First-principles data

PBEsol predicts that an Al self-interstitial in Os2Al3 (I4/mmm) (remark: the same calculation in r2SCAN missed its lab check on diffusion in compounds; a lower path may exist; uses lower magnetic states in which it wasn't relaxed) has a c-axis migration barrier of 1.94 eV and a c-axis diffusion activation energy Q, E_f + Em, stoichiometric composition at 300 °C of 7.07 eV. HSE06 predicts that S_i diffusion in HfO2 (Pca2_1) (path: the lowest for long-range travel along one line, charge +2) (remark: not checked against measurements) has a migration barrier of 1.16 eV. r²SCAN gives N-vacancy-assisted migration of N-site F in rock-salt TiN (path: the lowest for long-range travel) (remark: not checked against measurements) a migration barrier of 2.73 eV. RPBE predicts that Pt on Al's site paired with one Al vacancy in Pt2Al3 (P-3m1) (remark: the same calculation in r2SCAN missed its lab check on diffusion in compounds; its lowest form is 2 × Al vacancy plus Pt interstitial) has an Em in the basal plane of 1.14 eV, a Q⊥c (formation plus migration), stoichiometric crystal at 300 °C of 4.80 eV, an Em (⊥ c) from the lowest metastable minimum on the path of 1.00 eV and an activated-state energy for defect transport parallel to the basal plane, measured from the unreconstructed structure of 0.91 eV. PBEsol on r2SCAN geometries predicts that Au migration by the interstitial mechanism in TiSi2 (Fddd) (axes a < b < c) (remark: not checked against measurements) has an Em along [110] of 0.87 eV, a migration energy for three-dimensional diffusion of 0.96 eV and a solution energy at the highest saddle point, relative to bulk Au of 4.28 eV. RPBE predicts that the Al vacancy in PtAl (P2_13) (remark: the same calculation in r2SCAN missed its lab check on diffusion in compounds) has a migration barrier of 0.98 eV and an activation energy for diffusion (formation + migration), stoichiometric crystal at 300 °C of 2.45 eV. RPBE gives the Ta vacancy at the Si-terminated Ta2Si(211) surface (CuAl2 structure) (top atoms rearranged into the most stable geometry found in the bulk-terminated surface cell) (remark: the same calculation in r2SCAN missed its lab check on pure metals' adatoms; a lower path may exist; a lower form of the defect may exist; uses lower magnetic states in which it wasn't relaxed; this form of the face wouldn't be stable in equilibrium) a migration barrier parallel to [-111] of 4.07 eV and an activation energy Q for [-111] diffusion, formation plus migration, at exact stoichiometry and 300 °C of 5.32 eV. RPBE on r2SCAN geometries gives Al migration by the interstitial mechanism in Nb4N3 (I4/mmm) (remark: not checked against measurements) a migration barrier within the (001) plane of 2.76 eV, an upper limit on the migration energy for diffusion in all three dimensions of 3.95 eV and a solution energy at the highest saddle point, relative to bulk Al of 7.51 eV.